[PBEsol on HSE06 geometries] silicon, Te-Te pair (Te_Si–Te_Si), charge +1, spin 1/2, about C3v symmetry, nucleus: Si with 4 Si at 2.36 Å, 4.48 Å from the atom with the most spin, mean of 3 alike (remark: probably depends on the cell's size; the isotropic part lacks core polarization): isotropic ²⁹Si hyperfine parameter A_iso = -21.1 MHz, silicon-29 dipolar hyperfine coupling constant (A∥ − A_iso)/2 = 0.08 MHz
[DD-PBE0 on HSE06 geometries] 4H-silicon carbide, Mg-B pair (Mg_Si–B_C), 4H polytype, charge -2, spin 1/2, on the quasi-cubic site of C and the quasi-cubic site of Si, about C3v symmetry, nucleus: Si with 4 C at 1.82 to 1.91 Å, 4.95 Å from the atom with the most spin, mean of 3 alike (remark: the isotropic part lacks core polarization): isotropic ²⁹Si hyperfine parameter A_iso = -2.83 MHz, silicon-29 dipolar hyperfine coupling constant (A∥ − A_iso)/2 = -0.78 MHz
[r2SCAN on HSE06 geometries] HfSiO4 (space group I41/amd), P on Si's site next to Y on Hf's site, charge -1, spin 1/2, about C1 symmetry, nucleus: Si with 4 O at 1.62 to 1.63 Å, 5.47 Å from the atom with the most spin (remark: this charge is never the stable one; the isotropic part lacks core polarization): isotropic ²⁹Si hyperfine parameter A_iso = -2.06 MHz, silicon-29 dipolar hyperfine coupling constant (A∥ − A_iso)/2 = -0.24 MHz
[DD-PBE0 on HSE06 geometries] zinc-blende SiGe (space group F4̄3m), Zn interstitial, an ordered alloy, charge +1, spin 1/2, about Td symmetry, nucleus: Si with 4 Ge at 2.40 Å, 7.22 Å from the atom with the most spin, mean of 4 alike (remark: the isotropic part lacks core polarization): isotropic ²⁹Si hyperfine parameter A_iso = -5.50 MHz, silicon-29 dipolar hyperfine coupling constant (A∥ − A_iso)/2 = 0.00 MHz
[PBEsol on HSE06 geometries] monoclinic hafnia, Ta-Si pair (Ta_Hf–Si_Hf), charge 0, spin 1/2, about C1 symmetry, nucleus: Si with 3 O at 1.67 to 1.70 Å, part of the defect and with the most spin (remark: the isotropic part lacks core polarization): isotropic ²⁹Si hyperfine parameter A_iso = -1571 MHz, silicon-29 dipolar hyperfine coupling constant (A∥ − A_iso)/2 = -52.8 MHz
[r2SCAN on HSE06 geometries] cubic boron nitride, Si-on-B substitution, charge 0, spin 1/2, about C3v symmetry, nucleus: Si with 4 N at 1.68 to 1.69 Å, part of the defect and with the most spin (remark: this charge is never the stable one; the cell is far too small for this state; the isotropic part lacks core polarization): isotropic ²⁹Si hyperfine parameter A_iso = -9.87 MHz, silicon-29 dipolar hyperfine coupling constant (A∥ − A_iso)/2 = -4.40 MHz
[HSE06] β-silicon nitride, Ir interstitial, charge +1, spin 1, about S6 symmetry, nucleus: Si with 4 N at 1.71 to 1.76 Å, 2.81 Å from the atom with the most spin, mean of 6 alike (remark: the isotropic part lacks core polarization): isotropic ²⁹Si hyperfine parameter A_iso = 0.65 MHz, silicon-29 dipolar hyperfine coupling constant (A∥ − A_iso)/2 = -0.51 MHz
[HSE06] m-zirconium dioxide, Si-C pair (Si_Zr–C_O), charge -1, spin 1/2, on the O site with 4 Zr at a mean 2.21 Å, about C1 symmetry, nucleus: Si with 3 O at 1.66 to 1.73 Å and 1 C at 1.86 Å, part of the defect, 1.86 Å from the atom with the most spin (remark: this charge is never the stable one; the isotropic part lacks core polarization): isotropic ²⁹Si hyperfine parameter A_iso = 45.0 MHz, silicon-29 dipolar hyperfine coupling constant (A∥ − A_iso)/2 = -1.41 MHz
[r2SCAN on HSE06 geometries] rutile germania (space group P4₂/mnm), vacancy-Si pair (Vac_Ge–Si_Ge), charge -3, spin 1/2, about C1 symmetry, nucleus: Si with 6 O at 1.76 to 1.81 Å, part of the defect, 1.8 Å from the atom with the most spin (remark: the isotropic part lacks core polarization): isotropic ²⁹Si hyperfine parameter A_iso = 23.6 MHz, silicon-29 dipolar hyperfine coupling constant (A∥ − A_iso)/2 = -0.59 MHz
[r2SCAN on HSE06 geometries] wurtzite AlN (space group P63mc), Mg on Al's site next to Si on Al's site, charge +1, spin 1/2, about C1 symmetry, nucleus: Si with 4 N at 1.74 to 1.79 Å, part of the defect, 3.78 Å from the atom with the most spin (remark: the isotropic part lacks core polarization): isotropic ²⁹Si hyperfine parameter A_iso = 1.20 MHz, silicon-29 dipolar hyperfine coupling constant (A∥ − A_iso)/2 = -0.20 MHz
[HSE06] HZO (space group Pc), W-Si pair (W_Hf–Si_Hf), polar orthorhombic phase, Hf and Zr in alternate (001) planes, charge -1, spin 3/2, about C1 symmetry, nucleus: Si with 4 O at 1.65 to 1.68 Å, part of the defect, 3.91 Å from the atom with the most spin (remark: the isotropic part lacks core polarization): isotropic ²⁹Si hyperfine parameter A_iso = -0.41 MHz, silicon-29 dipolar hyperfine coupling constant (A∥ − A_iso)/2 = -0.23 MHz
[DD-PBE0 on HSE06 geometries] zircon (ZrSiO₄), vacancy-P pair (Vac_Zr–P_Si), charge 0, spin 1/2, about C1 symmetry, nucleus: Si with 4 O at 1.60 to 1.70 Å, 1.7 Å from the atom with the most spin (remark: this charge is never the stable one; the isotropic part lacks core polarization): isotropic ²⁹Si hyperfine parameter A_iso = 32.8 MHz, silicon-29 dipolar hyperfine coupling constant (A∥ − A_iso)/2 = -1.02 MHz